InAl2P3 (Imm2) (+2.4% biaxial strain in the (001) plane) was studied in HSE06 hybrid DFT, where its calculated bandgap energy equals 2.09 eV.
AsIn6NP4 (P3m1, No. 156) (at 2 GPa) was studied in HSE06 hybrid DFT, where its calculated bandgap energy equals 0.16 eV.
As4Co4S3Se (R3, No. 146) was studied in evGW0@PBEsol, where its calculated bandgap energy equals 1.33 eV.
CaCl2Cs2I2 (I4/mmm, No. 139) was studied in r2SCAN+D4, where its calculated bandgap energy equals 4.94 eV.
Within MVS, titanium tantalum silicide (TiTaSi) (P4/nmm, No. 129) is found to have a calculated bandgap energy of 0.00 eV.
Within HSE06 hybrid DFT, Ca3Al2Te6 (R3) (-2% biaxial strain in the (0001) plane) is found to have a calculated bandgap energy of 1.76 eV.
Within HSE12, BaSrCl4 (R-3m) is found to have a calculated bandgap energy of 7.04 eV.
LiScTe2 (R-3m) was studied in GGA-PBEsol, where its calculated bandgap energy equals 0.29 eV.
Within HSE06 hybrid DFT, lutetium scandium gallium nitride (LuSc2Ga2N5) (R-3m, No. 166) is found to have a calculated bandgap energy of 2.03 eV.
Within HSE06 hybrid DFT, Ti3Co2Ga intermetallic (P4/mmm, No. 123) is found to have a calculated bandgap energy of 0.00 eV.
potassium thorium antimonide (K2ThSb2) (P-3m1, No. 164) was studied in HISS+SOC, where its calculated bandgap energy equals 1.06 eV.
Within HSE06 hybrid DFT, iron manganese boride (FeMn3B2) (Fmm2, No. 42) is found to have a calculated bandgap energy of 0.00 eV.